Calculated properties

## rhombohedral AlGaLa2O6 [R-3], temperature: 300, grain: 20, mass of: Ga, mass: 27.0
Boltzmann equation in r²SCAN, with Ga's mass set to 27 results
average lattice thermal conductivity at 300 K (BTE, r2SCAN) with the atomic mass of one element changed: 5.55 W/mK
lattice thermal conductivity along the most conductive direction at 300 K (BTE, r2SCAN, atomic mass of one element changed): 6.68 W/mK
lattice thermal conductivity along the least conductive direction at 300 K (BTE, r2SCAN, one element's atomic mass modified): 4.99 W/mK
ratio of κph along the most conductive direction to that along the least conductive at 300 K with one element assigned a different mass (Boltzmann transport, r²SCAN meta-GGA): 1.34
direction-averaged κL at 300 K without isotope scattering (r2SCAN phonon BTE, modified atomic mass for one element): 5.56 W/mK
average frequency-normalised phonon broadening at 300 K from Boltzmann transport in r2SCAN with a modified mass for one element: 2.7 %